Simulation summary

Calculations on HgZn2S3 [Imm2, no. 44] with HSE06 hybrid DFT yield a calculated energy gap of 2.01 eV.
With derived from AMSET without the carriers' screening of phonons (r2SCAN's bands fitted to HSE06's, with spin-orbit coupling), and from the phonons' Boltzmann equation (r2SCAN+rVV10), we obtain for CuAsTe2 [Pnma, no. 62] (temperature: 300) a dimensionless figure of merit at 600 K, optimized over hole concentration, with the phonon thermal conductivity scaled from 300 K of 0.97.
Calculations on Y2HfN3 [C2/m] with r2SCAN meta-GGA yield an energy width ΔE of the transparent range above the lowest plasmon resonance of 0.77 eV, a width of the photon-energy interval showing hyperbolic behaviour of 0.00 eV, a C*ab of 65, a CIE L* of 42, a color coordinate a* of 65 and a CIELAB b* of -1.
With r2SCAN meta-GGA, we obtain for LiSrAl2 [Cmcm, no. 63] (spin-orbit: if heavy) a r2SCAN electron-phonon resistivity at 300 K in the lowest-resistivity direction, including any SOC correction of 27.58 uOhm cm, a ρ_max/ρ_min over directions (r2SCAN, SOC-corrected where applicable) of 1.25, a r2SCAN Ziman electron-phonon resistivity at 77 K, SOC-corrected where applicable of 5.22 uOhm cm, a relative temperature coefficient of the electron-phonon resistivity, d(ln ρ)/dT, at 300 K of 0.366 % per K, a Drude relaxation time at 300 K (r2SCAN, with any spin-orbit correction) of 10.1 fs and a r²SCAN intraband plasma frequency with spin-orbit coupling correction, if any of 3.92 eV.
With r2SCAN+U, we obtain for La2Mn2O7 [Fd-3m, no. 227] a modulus of rigidity of 92 GPa and a Young's modulus (Y) of 236 GPa.
Calculations on Mg8Ti2CO9 [R-3m] with r2SCAN meta-GGA yield a polarised reflectance contrast ΔR at 555 nm of 17 points.
Calculations on CuZnSe2 [P-4m2] with r2SCAN meta-GGA yield a polarised reflectance contrast ΔR at 633 nm of 11 points, an avg. imaginary dielectric constant from band-to-band transitions (800–2500 nm) of 18.0, a spectrally averaged (700–1350 nm) volume-normalised absorption of a small nanosphere in water of 29.6 μm² per μm³ and a spectrally averaged (400–700 nm) volume-normalised absorption of a small nanosphere in water of 9.5 μm² per μm³.
Calculations on Pd4CuH2 [Immm, no. 71] with r2SCAN meta-GGA yield a density ρ of 10.57 g/cc, an energy above the lowest-energy combination of other phases of 43 meV/atom, a cohesive energy (E_coh) of 3.63 eV per atom and a DOS at EF of 0.31 per eV per atom.